{"compound": "HgMnTe₂", "space_group": "Cm, #8", "method": "hybrid DFT (HSE06)", "maximum atom-resolved spin moment [μB]": 4.418}
{"compound": "O₃PbSn₂", "space_group": "P4/nmm, #129", "system": "+0.75% uniaxial deformation along [001]", "method": "DFT-LDA", "mean atomic volume [Å^3/atom]": 17.6}
{"compound": "CuPt-ordered AlInP₂", "method": "DFT (PBE)", "cell parameter a [Å]": 4.048, "lattice constant c [Å]": 19.87, "density [g/cm^3]": 3.599, "average nearest-neighbour interatomic distance [Å]": 2.427}
{"compound": "Fe5Pt3Ni2", "space_group": "P4/mmm", "system": "-4.5% biaxial strain in the (100) plane", "method": "SevenNet-0 (machine-learned potential)", "mean atomic volume [Å^3/atom]": 12.5}
{"compound": "InScAl2N4", "space_group": "P3m1", "system": "at 6 GPa", "method": "PET-OMat-S (machine-learned potential)", "mean atomic volume [Å^3/atom]": 12.5}
{"compound": "Al₂SSe", "system": "2D sheet, both in-plane lattice constants changed by +0.75%", "method": "DFT (PBEsol)", "strain-induced change in total energy [meV/atom]": 0.760, "mean normal membrane stress (tension positive) [N/m]": 0.739}
{"compound": "O₄SiSn", "space_group": "Ima2, #46", "method": "SCAN", "calculated Eg^dir [eV]": 3.065}
{"compound": "CeOSe", "space_group": "F4̄3m, #216", "method": "DFT (r2SCAN)", "directional harmonic mean hole mass ⟨1/mh*⟩⁻¹ [m0]": 1.243}
{"compound": "Hf₂S₃Se₄Sn₂Te", "system": "2D sheet, both in-plane lattice constants changed by -1%", "method": "DFT (PBEsol)", "strain-induced change in total energy [meV/atom]": 1.935, "mean normal membrane stress (tension positive) [N/m]": -0.787}
{"compound": "AlAs₂CaNa", "space_group": "Pmmm, #47", "method": "PBE+D4", "mean atomic volume [Å^3/atom]": 28.1}
{"compound": "NbSSe", "space_group": "P-6m2", "system": "+1.5% uniaxial strain along [1-100]", "method": "PBE+D3(BJ)", "mean atomic volume [Å^3/atom]": 20.0}
{"compound": "Al₃O₆Ti", "space_group": "R3, #146", "method": "DFT (r2SCAN)", "remark": "doubtful: it includes the strain energy of another functional's geometry", "enthalpy of formation [eV per atom]": -3.24}
{"compound": "Sr2RhO2S2", "space_group": "Imm2", "system": "+1% biaxial strain in the (001) plane", "method": "DFT (PBE)", "cell parameter a [Å]": 4.059, "cell parameter along the b axis [Å]": 4.586, "lattice constant c [Å]": 14.25, "density [g/cm^3]": 4.685, "average nearest-neighbour interatomic distance [Å]": 2.292, "shortest Sr–neighbor distance in the first coordination shell [Å]": 2.379}
{"compound": "Ag₃LiO₆Rh₂", "space_group": "C2/m, #12", "system": "+4.5% uniaxial deformation along [001]", "method": "DFT (PBE)", "cell parameter a [Å]": 5.293, "cell parameter along the b axis [Å]": 9.052, "lattice constant c [Å]": 6.834, "density [g/cm^3]": 6.826, "average nearest-neighbour interatomic distance [Å]": 2.054, "shortest Rh–neighbor distance in the first coordination shell [Å]": 2.002}
{"compound": "Ge₅Sn₃", "space_group": "Cm, #8", "method": "RPBE", "mean atomic volume [Å^3/atom]": 30.2}
{"compound": "GaHg", "space_group": "P2₁3, #198", "method": "DFT (PBE)", "cell parameter a [Å]": 5.709, "density [g/cm^3]": 9.651, "average nearest-neighbour interatomic distance [Å]": 2.975, "shortest Ga–neighbor distance in the first coordination shell [Å]": 2.975, "maximum distance from Ga to its first-shell neighbors [Å]": 3.531}
{"compound": "GaN₃Sc₂", "space_group": "C2/m, #12", "method": "PET-OMAD-S+D3(BJ) (machine-learned potential)", "energy relative to the Immm ordering [meV/atom]": -5.648}
{"compound": "SSeW", "system": "2D sheet, both in-plane lattice constants changed by -2.4%", "method": "Stillinger-Weber (force field)", "wavenumber of the lowest-lying optical phonon at the Brillouin zone centre (negative if imaginary) [cm⁻¹]": 202.3}
{"compound": "ScInAlN3", "space_group": "Imm2", "method": "SevenNet-l3i5 (machine-learned potential)", "enthalpy of formation [eV per atom]": -0.84}
{"compound": "As₃GaIn₃Sb", "space_group": "Pmm2, #25", "method": "MACE-MPA-0 (machine-learned potential)", "enthalpy of formation [eV per atom]": -0.21}
{"compound": "AuSiSm", "space_group": "P4/nmm, #129", "method": "DFT-LDA", "total magnetic moment per atom [μB per atom]": 2.03}
{"compound": "lead(II) selenide", "system": "2D sheet, at the lattice parameters of SnSe", "method": "RPBE", "EA [eV]": 3.43}
{"compound": "fluorite-type Al₂Cu", "method": "WC", "N(E) within ~0.2 eV of EF [states/eV per atom]": 0.283, "mean Fermi speed [10⁵ m/s]": 11.36}
{"compound": "Cd₂STe", "space_group": "P3m1, #156", "system": "ordered, space group P3m1, 38% unlike pairs", "method": "PBE+D3(BJ)", "enthalpy of formation [eV per atom]": -0.45}